DFT results

With r2SCAN + spin-orbit coupling, we obtain for p-type transport in ordered BaSe1.5S0.5 in P1, no. 1 (remark: The undoped crystal's own electrons and holes change the coefficient by 10 μV/K or more up to 10¹⁹ per cm³ at 900 K, and the second set's often at heavier doping and lower temperature too. Those values, of which some even have their sign reversed, hang on the gap, and on giving electrons and holes the same relaxation time. r2SCAN usually makes a gap too narrow. HSE06 gives these bands a gap of 1.67 eV) a Seebeck coefficient (1e+18 cm⁻³ doping, 900 K) of -27 μV/K.
Calculations on p-type transport in Pd(SO4)2 in C2/m, no. 12 with HSE06 + spin-orbit coupling (remark: The holes are so heavy that they may hop rather than move in bands, which the calculation assumes) yield a Seebeck coefficient (1e+18 cm⁻³ doping, 900 K) of 881 μV/K, a Seebeck coefficient (1e+19 cm⁻³ doping, 900 K) of 682 μV/K, a Seebeck coefficient (1e+20 cm⁻³ doping, 900 K) of 484 μV/K and a Seebeck coefficient (1e+21 cm⁻³ doping, 900 K) of 287 μV/K.
With r2SCAN + spin-orbit coupling, we obtain for p-type transport in SrIn2N2 in P6_3/mmc, no. 194 (remark: The undoped crystal's own electrons and holes change the coefficient by 10 μV/K or more up to 10¹⁹ per cm³ at 900 K, and the second set's often at heavier doping and lower temperature too. Those values hang on the gap, and on giving electrons and holes the same relaxation time. r2SCAN usually makes a gap too narrow. HSE06 gives these bands a gap of 1.12 eV) a Seebeck coefficient (1e+18 cm⁻³ doping, 900 K) of 103 μV/K and a Seebeck coefficient (1e+21 cm⁻³ doping, 900 K) of 106 μV/K.
Calculations on holes in Sn5Se7 in C2/m with HSE06 + spin-orbit coupling yield a Seebeck coefficient (1e+18 cm⁻³ doping, 900 K) of 8 μV/K and a Seebeck coefficient (1e+19 cm⁻³ doping, 900 K) of 9 μV/K.
With HSE06 + spin-orbit coupling, we obtain for n-type conduction in Ag4TiSe4 in I-42m, no. 121 a Seebeck coefficient (1e+18 cm⁻³ doping, 900 K) of -736 μV/K, a Seebeck coefficient (1e+19 cm⁻³ doping, 900 K) of -538 μV/K, a Seebeck coefficient (1e+20 cm⁻³ doping, 900 K) of -341 μV/K and a Seebeck coefficient (1e+21 cm⁻³ doping, 900 K) of -154 μV/K.
Calculations on electrons in Cu2O in P21/m with HSE06 + spin-orbit coupling yield a Seebeck coefficient (1e+20 cm⁻³ doping, 900 K) of -79 μV/K.
Calculations on p-type transport in ordered Mg0.2Zn0.8S in P3m1, no. 156 with r2SCAN + spin-orbit coupling yield a Seebeck coefficient (1e+18 cm⁻³ doping, 900 K) of 702 μV/K, a Seebeck coefficient (1e+19 cm⁻³ doping, 900 K) of 505 μV/K, a Seebeck coefficient (1e+20 cm⁻³ doping, 900 K) of 311 μV/K and a Seebeck coefficient (1e+21 cm⁻³ doping, 900 K) of 145 μV/K.
Calculations on p-type transport in CuTaS3 in Pnma, no. 62 with r2SCAN + spin-orbit coupling (remark: The undoped crystal's own electrons and holes change the coefficient by 10 μV/K or more up to 10¹⁹ per cm³ at 600 K and up to 10²⁰ at 900 K, and the second set's often at heavier doping and lower temperature too. Those values, of which some even have their sign reversed, hang on the gap, and on giving electrons and holes the same relaxation time. r2SCAN usually makes a gap too narrow) yield a Seebeck coefficient (1e+18 cm⁻³ doping, 900 K) of -11 μV/K.
Calculations on holes in CaSnO3 in Cmcm with HSE06 + spin-orbit coupling yield a Seebeck coefficient (1e+18 cm⁻³ doping, 900 K) of 894 μV/K, a Seebeck coefficient (1e+19 cm⁻³ doping, 900 K) of 695 μV/K, a Seebeck coefficient (1e+20 cm⁻³ doping, 900 K) of 497 μV/K and a Seebeck coefficient (1e+21 cm⁻³ doping, 900 K) of 300 μV/K.
Calculations on n-type conduction in Ba2Mg(BO3)2 in R-3m, no. 166 with HSE06 + spin-orbit coupling yield a Seebeck coefficient (1e+18 cm⁻³ doping, 900 K) of -719 μV/K, a Seebeck coefficient (1e+19 cm⁻³ doping, 900 K) of -521 μV/K, a Seebeck coefficient (1e+20 cm⁻³ doping, 900 K) of -326 μV/K and a Seebeck coefficient (1e+21 cm⁻³ doping, 900 K) of -150 μV/K.
With HSE06 + spin-orbit coupling, we obtain for n-type conduction in 21R-silicon carbide a Seebeck coefficient (1e+18 cm⁻³ doping, 900 K) of -637 μV/K.
Calculations on holes in Ca3Pb in Pm-3m with HSE06 + spin-orbit coupling yield a Seebeck coefficient (1e+18 cm⁻³ doping, 900 K) of -58 μV/K, a Seebeck coefficient (1e+19 cm⁻³ doping, 900 K) of -57 μV/K, a Seebeck coefficient (1e+20 cm⁻³ doping, 900 K) of -44 μV/K and a Seebeck coefficient (1e+21 cm⁻³ doping, 900 K) of 66 μV/K.
Calculations on p-type transport in Bi(SO4)F in C2/m, no. 12 with HSE06 + spin-orbit coupling yield a Seebeck coefficient (1e+18 cm⁻³ doping, 900 K) of 751 μV/K, a Seebeck coefficient (1e+19 cm⁻³ doping, 900 K) of 553 μV/K, a Seebeck coefficient (1e+20 cm⁻³ doping, 900 K) of 354 μV/K and a Seebeck coefficient (1e+21 cm⁻³ doping, 900 K) of 158 μV/K.
With HSE06 + spin-orbit coupling, we obtain for p-type transport in ScInO3 in P6_3/mmc, no. 194 a Seebeck coefficient (1e+18 cm⁻³ doping, 900 K) of 914 μV/K, a Seebeck coefficient (1e+19 cm⁻³ doping, 900 K) of 715 μV/K, a Seebeck coefficient (1e+20 cm⁻³ doping, 900 K) of 517 μV/K and a Seebeck coefficient (1e+21 cm⁻³ doping, 900 K) of 319 μV/K.
With HSE06 + spin-orbit coupling, we obtain for n-type conduction in Ba2YGaS5 in P-1, no. 2 a Seebeck coefficient (1e+21 cm⁻³ doping, 900 K) of -45 μV/K.
Calculations on electrons in LaAgSb2 in P4/nmm with r2SCAN + spin-orbit coupling (remark: The undoped crystal's own electrons and holes change the coefficient by 10 μV/K or more up to 10²¹ per cm³ at 300 K, up to 10²¹ at 600 K and up to 10²¹ at 900 K, and the second set's often at heavier doping and lower temperature too. Those values, of which some even have their sign reversed, hang on the overlap, and on giving electrons and holes the same relaxation time. r2SCAN can close a real gap) yield a Seebeck coefficient (1e+18 cm⁻³ doping, 900 K) of -29 μV/K, a Seebeck coefficient (1e+19 cm⁻³ doping, 900 K) of -29 μV/K, a Seebeck coefficient (1e+20 cm⁻³ doping, 900 K) of -27 μV/K and a Seebeck coefficient (1e+21 cm⁻³ doping, 900 K) of -10 μV/K.
Calculations on p-type transport in CuSnSbSe3 in P2_1/m, no. 11 with r2SCAN + spin-orbit coupling (remark: The undoped crystal's own electrons and holes change the coefficient by 10 μV/K or more up to 10¹⁹ per cm³ at 600 K and up to 10²⁰ at 900 K, and the second set's often at heavier doping and lower temperature too. Those values, of which some even have their sign reversed, hang on the gap, and on giving electrons and holes the same relaxation time. r2SCAN usually makes a gap too narrow. HSE06 gives these bands a gap of 0.66 eV) yield a Seebeck coefficient (1e+18 cm⁻³ doping, 900 K) of -14 μV/K.
With r2SCAN + spin-orbit coupling, we obtain for holes in Ba3SrSn2 in Ibam (remark: The undoped crystal's own electrons and holes change the coefficient by 10 μV/K or more up to 10¹⁸ per cm³ at 300 K, up to 10¹⁹ at 600 K and up to 10²⁰ at 900 K, and the second set's often at heavier doping and lower temperature too. Those values hang on the gap, and on giving electrons and holes the same relaxation time. r2SCAN usually makes a gap too narrow) a Seebeck coefficient (1e+18 cm⁻³ doping, 900 K) of 14 μV/K and a Seebeck coefficient (1e+19 cm⁻³ doping, 900 K) of 55 μV/K.
With r2SCAN + spin-orbit coupling, we obtain for n-type conduction in Ag4P2S7 in C2/c, no. 15 a Seebeck coefficient (1e+21 cm⁻³ doping, 900 K) of -112 μV/K.
With HSE06 + spin-orbit coupling, we obtain for p-type transport in KNOF2 in Pnma, no. 62 (remark: The holes are so heavy that they may hop rather than move in bands, which the calculation assumes) a Seebeck coefficient (1e+18 cm⁻³ doping, 900 K) of 900 μV/K, a Seebeck coefficient (1e+19 cm⁻³ doping, 900 K) of 702 μV/K, a Seebeck coefficient (1e+20 cm⁻³ doping, 900 K) of 503 μV/K and a Seebeck coefficient (1e+21 cm⁻³ doping, 900 K) of 303 μV/K.
With HSE06 + spin-orbit coupling, we obtain for n-type conduction in lanthanum hafnate pyrochlore a Seebeck coefficient (1e+18 cm⁻³ doping, 900 K) of -810 μV/K, a Seebeck coefficient (1e+19 cm⁻³ doping, 900 K) of -611 μV/K, a Seebeck coefficient (1e+20 cm⁻³ doping, 900 K) of -413 μV/K and a Seebeck coefficient (1e+21 cm⁻³ doping, 900 K) of -214 μV/K.
With HSE06, we obtain for holes in Y4Si2O7S3 in I41/amd a Seebeck coefficient (1e+21 cm⁻³ doping, 900 K) of 152 μV/K.
With HSE06 + spin-orbit coupling, we obtain for p-type transport in BaSrPdO3 in C2/m, no. 12 a Seebeck coefficient (1e+18 cm⁻³ doping, 900 K) of 808 μV/K, a Seebeck coefficient (1e+19 cm⁻³ doping, 900 K) of 610 μV/K, a Seebeck coefficient (1e+20 cm⁻³ doping, 900 K) of 411 μV/K and a Seebeck coefficient (1e+21 cm⁻³ doping, 900 K) of 212 μV/K.
With r2SCAN + spin-orbit coupling, we obtain for p-type transport in Sr5Ta4O15 in P-3c1, no. 165 (remark: The holes are so heavy that they may hop rather than move in bands, which the calculation assumes) a Seebeck coefficient (1e+18 cm⁻³ doping, 900 K) of 881 μV/K, a Seebeck coefficient (1e+19 cm⁻³ doping, 900 K) of 683 μV/K, a Seebeck coefficient (1e+20 cm⁻³ doping, 900 K) of 484 μV/K and a Seebeck coefficient (1e+21 cm⁻³ doping, 900 K) of 286 μV/K.